First-principles data

Formula; Space group; System; Theory; Remark; Result
4H-SiC; P63mc; interstitial H next to interstitial N, in its lowest form at each charge; DD-r2SCAN; not checked against measurements; "transition level above valence band (+1/0) 0.72 eV; pressure coefficient of the transition level's height above the valence band (+1/0) 5 meV/GPa; pressure coefficient of the transition level's depth below the conduction band (+1/0) -2 meV/GPa"
cubic Sc2O3; Ia-3; interstitial Al; G₀W₀@r2SCAN + r2SCAN relaxation energies; "a lower state may be missing; the host's gap may be too narrow; the carriers probably lie mostly on the host's atoms; not converged with the cell's size; not checked against measurements"; transition level above valence band (+1/0) 5.13 eV
ordered Hf₀.₅Zr₀.₅O₂; P2₁, no. 4; Znᵢ, chemically ordered alloy; HSE; "a lower state may be missing; the host's gap may be too narrow; this method missed its lab check"; "transition level above valence band (+2/0) 4.36 eV; transition level below conduction band (+2/0) 1.38 eV"
wurtzite AlN; P63mc; Fe on Al's site, in its lowest form at each charge; r²SCAN; not checked against measurements; "transition level above valence band (+1/0) 0.36 eV; pressure coefficient of the transition level's height above the valence band (+1/0) 9 meV/GPa; pressure coefficient of the transition level's depth below the conduction band (+1/0) 33 meV/GPa"
fluorite calcium difluoride; -; Ge_Ca; G₀W₀@r2SCAN + r2SCAN relaxation energies; "a charge may not be stable; an unsure finite-size correction; the host's gap may be too narrow; not converged with the cell's size; not checked against measurements"; transition level above valence band (-3/-4) 10.91 eV
indium substituting for germanium in a free-standing black-phosphorus-like puckered GeS monolayer; -; -; dielectric-dependent range-separated hybrid r2SCAN; such values missed their lab check; "transition level above valence band (+1/0) 0.95 eV; transition level below conduction band (+1/0) 2.51 eV; transition level relative to the vacuum level (+1/0) -5.19 eV; transition level above valence band (0/-1) 1.71 eV; transition level below conduction band (0/-1) 1.75 eV; transition level relative to the vacuum level (0/-1) -4.43 eV"
β-trisilicon tetranitride; -; Se_N, 2c site, 3-fold coordinated by silicon, average site–Si distance 1.73 Å; DD-RSH-CAM; this method missed its lab check; "transition level above valence band (+2/+1) 0.95 eV; transition level below conduction band (+2/+1) 5.93 eV; transition level above valence band (+1/-1) 4.50 eV; transition level below conduction band (+1/-1) 2.38 eV"
hafnium(IV) silicate; I4₁/amd, no. 141; Ru_Hf; DD-RSH-CAM; less sure for a partly filled d or f shell; "transition level above valence band (-1/-2) 5.55 eV; transition level below conduction band (-1/-2) 3.32 eV; transition level above valence band (-2/-4) 8.00 eV; transition level below conduction band (-2/-4) 0.86 eV"
hexagonal boron nitride; -; La_B; HSE; "the carriers may be the host's own; less sure for a partly filled d or f shell; the host's gap may be too narrow"; "transition level above valence band (+1/0) 0.77 eV; transition level below conduction band (+1/0) 4.74 eV; transition level above valence band (0/-1) 5.02 eV; transition level below conduction band (0/-1) 0.49 eV"
monoclinic HfO2; P21/c; Te on O's site, on the O site with 4 Hf neighbours at a mean 2.20 Å, net spin 0 μB at charge +6 and 1 μB at charge +5; DD-r2SCAN; "it has rearranged away from the named sites; one charge is never the lowest (negative U); an unsure charge correction"; "transition level above valence band (+6/+5) 1.55 eV; transition level below conduction band (+6/+5) 5.03 eV"
α-molybdenum(IV) telluride; -; Si_Te; HSE; a lower state may be missing; "transition level above valence band (0/-1) 1.04 eV; transition level below conduction band (0/-1) 0.17 eV"
Ta on Zr's site beside an adatom of H in free-standing monolayer 1T-ZrS2; -; -; dielectric-dependent range-separated hybrid r2SCAN; "depends on the cell's size; the same atoms are lower as another defect; such values missed their lab check"; "transition level above valence band (0/-1) 2.51 eV; transition level below conduction band (0/-1) 0.35 eV; transition level relative to the vacuum level (0/-1) -5.00 eV"
Sb adatom on free-standing monolayer InSe; -; -; r2SCAN+rVV10 + SOC; such values missed their lab check; "transition level above valence band (+2/+1) -0.41 eV; transition level below conduction band (+2/+1) 2.45 eV; transition level relative to the vacuum level (+2/+1) -6.65 eV; transition level above valence band (+1/0) 1.04 eV; transition level below conduction band (+1/0) 1.00 eV; transition level relative to the vacuum level (+1/0) -5.20 eV"
2H-tungsten(IV) sulfide; P6₃/mmc, no. 194; Nb_W; r2SCAN+rVV10 with HSE06 band edges + a hydrogenic model with r2SCAN's band mass; "less sure for a partly filled d or f shell; this method missed its lab check"; "transition level above valence band (0/-1) 0.09 eV; transition level below conduction band (0/-1) 1.49 eV"
arsenic(III) selenide; C2/m, no. 12; Cuᵢ; HSE; "a lower state may be missing; less sure for a partly filled d or f shell; this method missed its lab check"; "transition level above valence band (+1/-1) 0.80 eV; transition level below conduction band (+1/-1) 0.22 eV"
C40 moly disilicide; -; Ruᵢ; r2SCAN with HSE06 band edges + a hydrogenic model with r2SCAN's band mass; "an unsure finite-size correction; a lower state may be missing; less sure for a partly filled d or f shell; this method missed its lab check"; "transition level above valence band (0/-1) 0.00 eV; transition level below conduction band (0/-1) 0.54 eV; transition level above valence band (-1/-2) 0.01 eV; transition level below conduction band (-1/-2) 0.53 eV"
interstitial Fe inside the layer in free-standing monolayer 2H-WSe2; -; -; r2SCAN+rVV10 + SOC; "the same atoms are lower as another defect; such values missed their lab check"; "transition level above valence band (+2/+1) -0.75 eV; transition level below conduction band (+2/+1) 2.16 eV; transition level relative to the vacuum level (+2/+1) -5.84 eV; transition level above valence band (+1/0) 0.33 eV; transition level below conduction band (+1/0) 1.09 eV; transition level relative to the vacuum level (+1/0) -4.76 eV"
GeAsSe; Pnna; interstitial B; r2SCAN+rVV10 with HSE06 band edges; "a lower state may be missing; the guest may have taken a host atom's site"; "transition level above valence band (+1/-1) 1.44 eV; transition level below conduction band (+1/-1) 0.83 eV"
2H-molybdenum(IV) sulfide; -; Znᵢ; G₀W₀@r2SCAN + r2SCAN+rVV10 relaxation energies; "a lower state may be missing; not converged with the cell's size; not checked against measurements"; "transition level above valence band (+2/+1) 0.44 eV; transition level above valence band (+1/0) 0.79 eV"
tetraboron carbide; Cm, no. 8; As_C, at the 2a Wyckoff position with 6 B nearest neighbours, average distance 1.74 Å; r2SCAN with HSE06 band edges; "the host's gap may be too narrow; this method missed its lab check"; "transition level above valence band (+1/-1) 3.17 eV; transition level below conduction band (+1/-1) 0.63 eV"
zinc-blende InP; F-43m; vacancy of P, net spin 0 μB at charge +1 and 1 μB at charge 0; HSE; one charge is never the lowest (negative U); "transition level above valence band (+1/0) 1.22 eV; transition level below conduction band (+1/0) 0.13 eV"
zinc-blende aluminum monophosphide; F-43m, no. 216; Na_Al; HSE; -; "transition level above valence band (+1/0) 0.22 eV; transition level below conduction band (+1/0) 2.06 eV; transition level above valence band (0/-1) 0.92 eV; transition level below conduction band (0/-1) 1.37 eV; transition level above valence band (-1/-2) 1.17 eV; transition level below conduction band (-1/-2) 1.12 eV"
an adatom of Sb on free-standing monolayer 1T-PtSe2; -; -; dielectric-dependent range-separated hybrid r2SCAN; such values missed their lab check; "transition level above valence band (+1/0) 0.71 eV; transition level below conduction band (+1/0) 1.76 eV; transition level relative to the vacuum level (+1/0) -5.73 eV; transition level above valence band (0/-1) 1.28 eV; transition level below conduction band (0/-1) 1.19 eV; transition level relative to the vacuum level (0/-1) -5.16 eV"
rock-salt magnesium monoxide; -; V_Mg-N_O pair, lowest-energy configuration for each charge state; DD-r2SCAN; not checked against measurements; "transition level above valence band (+1/-1) 2.94 eV; pressure coefficient of the transition level's height above the valence band (+1/-1) -7 meV/GPa; pressure coefficient of the transition level's depth below the conduction band (+1/-1) 72 meV/GPa"